DFT results

Compound & Symmetry & Case & Method & Calculated direct band gap [eV] & expt. \\
\hline
Hf3Ag2La2O10 & I4/mmm, tetragonal & - & rVV10 & 1.815 & - \\
ZnCdS2 & P-4m2, tetragonal & - & HSE06@PBE & 2.344 & - \\
InGaAlP3 & P3m1 & started as P3m1 (form 2) & HSE06@PBE & 1.693 & - \\
HgCdS2 & R3m, rhombohedral & +0.5% [11-20] uniaxial strain & HSE06@PBE & 0.963 & - \\
Zn2SnMgO4 & Cm, monoclinic & +4.5% [001] uniaxial strain & HSE06@PBE & 2.852 & - \\
Al3Ga3P5As & P3m1, trigonal & using the In3Al3P5As cell parameters & HSE06 & 1.640 & - \\
GaInPAs & Cm, monoclinic & -1.5% isotropic strain within the (001) plane & PBE & 0.226 & - \\
CsKCdSe2 & P-4m2 & - & HSE06@PBE & 2.110 & - \\
In3Ga2Al3N8 & Pm & - & HSE06@PBE & 2.269 & - \\
InAlAsP & Pmm2 & - & GW (G₀W₀@PBE) & 1.737 & - \\
Al2InP2As & P3m1, trigonal & - & PBEsol0 & 2.568 & - \\
Mo3WS8 & - & sheet, +3.2% biaxial strain in its plane & GFN1-xTB (tight binding) & 1.213 & - \\
GaAlAsSb & I212121 & - & HSE06 & 1.503 & - \\
Al2Ga2InYP6 & Cm, monoclinic & -0.8% isotropic strain within the (010) plane & HSE06@PBE & 2.027 & - \\
wurtzite cadmium(II) selenide & - & - & HSE06@PBE & 1.450 & band gap 1.8 eV (0 K) \\
CuNaS & P4/nmm, tetragonal & +3% isotropic strain within the (001) plane & GW (G₀W₀@PBEsol) & 0.855 & - \\